Calculated properties

According to r2SCAN, a neutral S vacancy in Li2Mo3S4 (P-1) has a change of the net moment by a vacancy of 0.00 μB. According to r²SCAN+rVV10, Sr₃Hg₉TeS₁₁ (#5) has a shear modulus of 16 GPa and a Young's modulus of 42 GPa. At the r2SCAN level, Ni₂Sn₅ (#139) shows a formation energy of -0.09 eV per atom. At the HSE06 level, SrCuScS₃ (#63) shows a net magnetic moment of 0.00 μB per atom. At the r2SCAN level, BaPt₆₃ (#225) shows a shear modulus of 51 GPa and a Young's modulus of 144 GPa. At the r2SCAN level, CaAg₃Zn₂V₂O₁₂ (#201) shows a density of 6.16 g/cm³, an energy above competing phases of 103 meV/atom, a cohesive energy of 4.42 eV/atom and a states at Fermi level of 0.33 per eV per atom. According to evGW0, ordered SrSe₀.₅S₀.₅ (#166) has a theoretical band gap of 4.34 eV. At the r2SCAN level, HfTi₂TaC₃N (#160) shows a formation energy of -1.19 eV per atom. At the r2SCAN level, Sr₂HfO₄ (#138) shows a volume of 15.2 Å³ per atom. According to r2SCAN, the ZrSeS(101̄4) surface (#164) has a surface energy of 0.41 J/m². According to r²SCAN+rVV10, BaHgZn3Te5 (P213) has a volume of 31.1 Å³ per atom. According to r²SCAN+rVV10, KSc₈B₁₂ (#51) has a formation energy of -0.71 eV per atom. According to r2SCAN, L12 Ni₃Pd has a bulk modulus of 190 GPa. According to r2SCAN, Tl₂HgCdInTa₃O₁₄ (#12) has an electronic permittivity by r2SCAN of 6.07. At the r2SCAN level, V2GeAs3 (C2/m) (remark: the magnetic order is undecided) shows a largest atomic moment of 0.50 μB, a magnetisation of 0.00 T, a size of the spin polarisation at Fermi level of 0.00 % and a lead of parallel spins over the best other order of -2 meV per magnetic atom. At the r2SCAN level, the HfNi₂Pt(001) surface (#123) (spin-paired calculation) shows a surface energy of 2.44 J/m².